Formula; Space group; Functional; Remark; Result
PtAg₅Zn₆; Immm; DFT-r2SCAN; -; density of states at the Fermi energy 0.25 per eV per atom
Sc₂HfPt₃Ge₃; Amm2; DFT-r2SCAN; -; absorptive part ε2 of the interband dielectric function averaged from 800 to 2500 nm 20
Na2Mg2FeH8; Pbam; r²SCAN shifted to the HSE06 gap; -; "a-axis refractive index at 589 nm 1.79; refractive index n along [010] at λ = 589 nm 1.85; refractive index along the c axis at 589 nm 1.89"
RbMg(SO₄)₂; P3̄; DFT-r2SCAN; -; magnetic moment per atom 0.08 Bohr magnetons per atom
AuSe₂; Pma2; DFT-r2SCAN; -; "ωp 0.60 eV; Fermi-surface rms average of vF 2.78 ×10⁵ m/s; ρλ 422 ×10⁻¹⁶ Ω m²; lowest plasma frequency ωp 0.55 eV; largest principal plasma frequency 0.63 eV; ρ × λ (best axis) 399 ×10⁻¹⁶ Ω m²"
NiSb₂Se₄; C2/m; r²SCAN+rVV10; -; effective mass of electrons 0.90 m₀
Rb₂KV₂F₇; I4/mmm; DFT-HSE06; -; maximum magnitude of the atomic-sphere moment μ(V) 2.27 μB
C₁₄H₁₉NO₂; P2₁; r²SCAN+rVV10 shifted to the HSE06 gap; -; "direct absorption onset at α = 1 μm⁻¹ 4.54 eV; calculated absorption edge offset above Eg 0.04 eV; direct absorption onset at α = 10 μm⁻¹ 4.81 eV; linear absorption coefficient (direct transitions, 589 nm) 0.00 per μm; photovoltaic efficiency limit of a 0.5 μm film from direct optical transitions 0.0 %"
GdCrF₆; R3̄; DFT-HSE06; -; calculated minimum direct band gap 5.86 eV
FeGa4Al; I4/mcm; DFT-r2SCAN; -; "rigidity modulus 50.1 GPa; Young's modulus E 126 GPa; Poisson's ratio 0.26; volumetric mass density 6.34 g/cm3; bulk modulus (K) 86.8 GPa; universal elastic anisotropy index 0.19"
La6AuAl2; P-62m; DFT-r2SCAN; -; "spontaneous magnetization 0.019 T; spin polarization at EF 3 %"
double perovskite Sr₂CoUO₆; -; r²SCAN+U; -; "dNN(U–O) 2.08 Å; dNN(Co–O) 2.11 Å; dNN(Sr–O) 2.52 Å"
SnTe3; P4/mmm; r²SCAN+rVV10; metallic, and in good metals electrons carry most of the heat; "Pugh's ratio B/G 3.81; compressional wave velocity 3.22 km/s; shear-wave speed cs 1.42 km/s; mean acoustic wave velocity 1.60 km/s; Debye temperature (ΘD) 151 K; amorphous limit of the lattice thermal conductivity 0.34 W/m-K"
SnTe2; P-3m1; r²SCAN+rVV10; -; ρλ along the worst axis 58.6 ×10⁻¹⁶ Ω m²
Hf₂NbAl; P4/mmm; DFT-r2SCAN; -; density of states at the Fermi energy 0.68 per eV per atom
Ba(BF₄)₃; P6₃/m; DFT-r2SCAN; -; "dNN(B–F) 1.39 Å; dNN(Ba–F) 2.67 Å"